Simulation summary

Q: What does r²SCAN with a full core hole give for an O atom (neighbours Ga at 1.90 Å (which has 4 O), Ga at 1.91 Å (4 O), Ga at 1.92 Å (4 O)) in amorphous Ga-Zn oxide (Ga:Zn = 2:1) (defect-free, quenched sample 7, 1 eV broadening, energy scale calibrated to ZnO's measured peak) (remark: such values missed their lab check; a learned potential made the glass)?
A: The photon energy at which the O K-edge absorption cross section first reaches 0.25 Mb is 533.16 eV, the O K-edge XAS intensity-weighted average energy (IWAE, 528–548 eV) is 538.43 eV and the E_peak of the O K-edge absorption (single peak) is 534.7 eV.

Q: What does r²SCAN with a full core hole give for an O atom (neighbours In at 1.97 Å (which has 5 O), In at 2.10 Å (6 O), In at 2.20 Å (5 O)) in In-Ga-Zn oxide (amorphous, 10:1:1 metal atomic ratio) (undefected host, quenched structure no. 5, broadening width 1 eV, energies corrected to reproduce the experimental peak in ZnO) (remark: such values missed their lab check; a learned potential made the glass)?
A: The photon energy at which the O K-edge absorption cross section first reaches 0.25 Mb is 530.76 eV, the O K-edge XAS intensity-weighted average energy (IWAE, 528–548 eV) is 538.69 eV, the oxygen K-edge absorption peak energy (1st of 3 peaks) is 532.4 eV, the energy of the 2nd of 3 maxima in the oxygen K-edge X-ray absorption spectrum is 538.8 eV and the hν at O K-edge XAS peak 3 of 3 is 545.0 eV.

Q: What does LAK with a full core hole on r²SCAN geometries give for the mean spectrum of 8 random O atoms in amorphous InGaZnO4 with a low mass density of 5.53 g cm⁻³ (undefected host, quenched structure no. 6, broadening width 1 eV, energies corrected to reproduce the experimental peak in ZnO) (remark: such values missed their lab check; a learned potential made the glass)?
A: The photon energy at which the O K-edge absorption cross section first reaches 0.25 Mb is 532.04 eV, the O K-edge XAS intensity-weighted average energy (IWAE, 528–548 eV) is 538.57 eV and the E_peak of the O K-edge absorption (single peak) is 535.2 eV.

Task: estimate the r²SCAN with half a core hole result for an O atom (neighbours Zn at 1.97 Å (which has 4 O), Zn at 2.01 Å (4 O), In at 2.15 Å (6 O), Zn at 2.20 Å (4 O); 3.18 Å from the defect) at an O vacancy (charge 0; the missing O was bonded to 2 In and 2 Zn; nearest metals In at 1.7 Å, Zn at 2.1 Å, Zn at 2.4 Å, In at 2.6 Å and Zn at 3.2 Å) in amorphous In-Zn oxide (In:Zn = 1:2) (1 eV broadening, energy scale calibrated to ZnO's measured peak) (remark: such values missed their lab check; a learned potential made the glass; it may ionize in a larger cell).
Answer: photon energy at which the O K-edge absorption cross section first reaches 0.25 Mb 531.30 eV, O K-edge XAS intensity-weighted average energy (IWAE, 528–548 eV) 538.59 eV, oxygen K-edge absorption peak energy (1st of 5 peaks) 533.0 eV, energy of the 2nd of 5 maxima in the oxygen K-edge X-ray absorption spectrum 534.5 eV, hν at O K-edge XAS peak 3 of 5 536.6 eV and E_peak (O K-edge XAS, peak 4 of 5) 538.9 eV

Q: What does r²SCAN with half a core hole give for an O atom (neighbours Zn at 1.92 Å (which has 4 O), In at 2.09 Å (6 O), In at 2.13 Å (5 O)) in amorphous In-Zn-O with In:Zn = 1:1 (undefected host, quenched structure no. 7, broadening width 1 eV, energies corrected to reproduce the experimental peak in ZnO) (remark: such values missed their lab check; a learned potential made the glass)?
A: The photon energy at which the O K-edge absorption cross section first reaches 0.25 Mb is 530.99 eV, the O K-edge XAS intensity-weighted average energy (IWAE, 528–548 eV) is 538.53 eV, the oxygen K-edge absorption peak energy (1st of 5 peaks) is 533.2 eV, the energy of the 2nd of 5 maxima in the oxygen K-edge X-ray absorption spectrum is 536.0 eV, the hν at O K-edge XAS peak 3 of 5 is 538.8 eV and the E_peak (O K-edge XAS, peak 4 of 5) is 543.2 eV.

Q: What does LAK with a full core hole on r²SCAN geometries give for an O atom (neighbours In at 2.03 Å (which has 5 O), In at 2.07 Å (6 O), In at 2.10 Å (6 O)) in amorphous In-Ga-O with In:Ga = 2:1 (undefected host, quenched structure no. 4, broadening width 1 eV, energies corrected to reproduce the experimental peak in ZnO) (remark: such values missed their lab check; a learned potential made the glass)?
A: The photon energy at which the O K-edge absorption cross section first reaches 0.25 Mb is 531.38 eV, the O K-edge XAS intensity-weighted average energy (IWAE, 528–548 eV) is 538.28 eV, the oxygen K-edge absorption peak energy (1st of 3 peaks) is 532.7 eV, the energy of the 2nd of 3 maxima in the oxygen K-edge X-ray absorption spectrum is 539.3 eV and the hν at O K-edge XAS peak 3 of 3 is 541.1 eV.

Q: What does LAK with a full core hole on r²SCAN geometries give for an O atom (neighbours Ga at 1.88 Å (which has 4 O), Ga at 2.15 Å (6 O), In at 2.18 Å (6 O), In at 2.38 Å (6 O)) in amorphous In-Ga-O with In:Ga = 3:1 (undefected host, quenched structure no. 5, broadening width 1 eV, energies corrected to reproduce the experimental peak in ZnO) (remark: such values missed their lab check; a learned potential made the glass)?
A: The photon energy at which the O K-edge absorption cross section first reaches 0.25 Mb is 532.06 eV, the O K-edge XAS intensity-weighted average energy (IWAE, 528–548 eV) is 538.28 eV, the oxygen K-edge absorption peak energy (1st of 3 peaks) is 534.7 eV, the energy of the 2nd of 3 maxima in the oxygen K-edge X-ray absorption spectrum is 538.5 eV and the hν at O K-edge XAS peak 3 of 3 is 541.1 eV.

Task: estimate the r²SCAN with a full core hole result for an O atom (neighbours Zn at 1.98 Å (which has 4 O), Zn at 2.02 Å (5 O), Ga at 2.03 Å (5 O), In at 2.07 Å (4 O)) in In-Ga-Zn oxide (amorphous, 1:3:2 metal atomic ratio) (undefected host, quenched structure no. 7, broadening width 1 eV, energies corrected to reproduce the experimental peak in ZnO) (remark: such values missed their lab check; a learned potential made the glass).
Answer: photon energy at which the O K-edge absorption cross section first reaches 0.25 Mb 532.09 eV, O K-edge XAS intensity-weighted average energy (IWAE, 528–548 eV) 538.85 eV, oxygen K-edge absorption peak energy (1st of 4 peaks) 535.1 eV, energy of the 2nd of 4 maxima in the oxygen K-edge X-ray absorption spectrum 538.3 eV, hν at O K-edge XAS peak 3 of 4 540.0 eV and E_peak (O K-edge XAS, peak 4 of 4) 543.5 eV